DFT results

We ran DFT-r2SCAN on V5B12 in R-3m and found that its calculated band gap is 0.00 eV.

When Al16 In15 Sb31 Se1 Tc1 in Cm, monoclinic is calculated with r2SCAN+rVV10, the calculated band gap is 0.49 eV.

We ran DFT-HSE06 on Mg15 O18 V2 in P$\bar{3}$1m, trigonal and found that its largest atomic moment is 1.52 μB, its magnetisation is 0.00 T and its lead of parallel spins over the best other order is -66 meV per magnetic atom.

When Ag17 Al6 Cu1 Zn12 in Pm, monoclinic is calculated with DFT-PBEsol, the formation energy is -0.08 eV/atom.

When Li2InRhF8 in P21212 is calculated with DFT-r2SCAN, the volume is 11.0 Å³/atom.

We ran DFT-r2SCAN on a neutral nitrogen vacancy (V$_\text{N}$) in N3 Nb1 Zr2 in I4/mmm, tetragonal and found that its change of the net moment by a vacancy is 0.00 μB.

We ran DFT-PBEsol on Li2 N4 Zr3 in P3m1, trigonal and found that its density is 5.86 g/cm³, its energy above competing phases is 15 meV/atom and its states at Fermi level is 0.16 per eV per atom.

We ran DFT-r2SCAN on the (110) face of Cl10 Cr2 F2 K1 Tl3 V2 in P1, triclinic and found that its surface energy is 0.11 J/m2.

When Ba4 Ga2 O12 Te1 Ti1 in C2/m, monoclinic is calculated with DFT-r2SCAN, the formation energy is -2.61 eV/atom.

When Ag2 Ge1 Ra1 S4 in I222, orthorhombic is calculated with r2SCAN+rVV10, the net magnetic moment is 0.00 μB/atom.

When Cu2 Ni9 Ru1 in P$\bar{3}$m1, trigonal is calculated with DFT-r2SCAN, the bulk modulus is 211 GPa.

When Ga1 N7 Sc7 in P4/nmm, tetragonal is calculated with DFT-r2SCAN, the volume is 12.2 Å³/atom.

When As1 B1 Ge1 O8 Ti1 in P3$_1$, trigonal is calculated with DFT-HSE06, the calculated least direct gap is 5.48 eV, the calculated band gap with spin-orbit coupling is 5.43 eV, the density is 3.56 g/cm³ and the energy above competing phases is 71 meV/atom.

We ran DFT-r2SCAN on W3ReSi8 in Cmmm and found that its formation energy is -0.29 eV/atom.

When Ba2 C3 in C2/m, monoclinic is calculated with r2SCAN+rVV10, the shear modulus is 23 GPa and the Young's modulus is 62 GPa.

When Na2 O4 Si1 Zn1 in Pc, monoclinic is calculated with r2SCAN+rVV10, the formation energy is -2.37 eV/atom.

When ordered ZrSe$_{1.75}$S$_{0.25}$ in P3m1, trigonal is calculated with r2SCAN+rVV10, the shear modulus is 24 GPa and the Young's modulus is 58 GPa.

When the (111) face of Bi14 Rh3 in Fddd, orthorhombic is calculated with DFT-r2SCAN (remark: on the RhBi side of (111), next to Rh), the barrier to splitting adsorbed CH4 in r2SCAN is 0.82 eV, the barrier to splitting gaseous CH4 in r2SCAN is 0.64 eV, the energy of CH4's fragments side by side in r2SCAN is 0.38 eV and the transition-state energy for splitting CH4 in r2SCAN is 0.64 eV.

When S2 Ta1 Tl1 in P6$_3$/mmc, hexagonal is calculated with r2SCAN+rVV10, the net magnetic moment is 0.00 μB/atom.

We ran r2SCAN+rVV10 on Co1 Cu1 Mg2 Sb2 in P$\bar{4}$m2, tetragonal and found that its net magnetic moment is 0.00 μB/atom.

We ran DFT-r2SCAN on KTi3Mo10S26 in P63/m (remark: the magnetic order is undecided) and found that its net magnetic moment is 0.00 μB/atom.

When Ga16 Ir15 in Cmmm, orthorhombic is calculated with DFT-r2SCAN, the formation energy is -0.45 eV/atom.

When HgCrO4 in Cmcm is calculated with DFT-r2SCAN, the density is 5.84 g/cm³ and the cohesive energy is 3.87 eV/atom. When HgCrO4 (monoclinic) is measured, the density is 6.06 g/cm³ (298 K).

When the (110) face of Cu3 Ta1 Te4 in Fmm2, orthorhombic is calculated with r2SCAN+rVV10, the ionization energy is 5.06 eV.

We ran r2SCAN+rVV10 on the (10$\bar{1}$0) face of Cu2 Hf1 I6 in P$\bar{3}$, trigonal (remark: may be polar) and found that its surface energy is 0.17 J/m2.

When Li$_2$Ca$_5$(CO$_3$)$_6$·2H$_2$O in P2$_1$/c, monoclinic is calculated with HSE06+D3, the calculated band gap is 7.05 eV.

We ran DFT-r2SCAN on Cs1 Ir4 Nd1 Si4 in P4/mmm, tetragonal and found that its lowest plasma frequency of any direction is 1.42 eV, its highest plasma frequency of any direction is 3.49 eV, its plasma frequency along a is 3.49 eV, its plasma frequency along b is 3.49 eV, its plasma frequency along c is 1.42 eV and its root-mean-square Fermi velocity is 4.19 10⁵ m/s.

When CoGa7Sb8 in F-43m is calculated with r2SCAN+rVV10, the largest atomic moment is 1.99 μB, the magnetisation is 0.05 T, the size of the spin polarisation at Fermi level is 94 % and the lead of parallel spins over the best other order is 9 meV per magnetic atom.

We ran DFT-r2SCAN on Mo2 Pd1 in C2/m, monoclinic and found that its density is 10.69 g/cm³, its energy above competing phases is 88 meV/atom, its cohesive energy is 5.07 eV/atom and its states at Fermi level is 0.75 per eV per atom.

We ran DFT-r2SCAN on B10 Ni9 Pd2 in C2/m, monoclinic and found that its bulk modulus is 251 GPa.

We ran DFT-r2SCAN on the (311) face of Al2 Mg1 Ru1 in Fm$\bar{3}$m, cubic and found that its work function is 3.92 eV.

We ran DFT-PBEsol on La6 Nb1 O12 in R$\bar{3}$, rhombohedral and found that its bulk modulus is 135 GPa.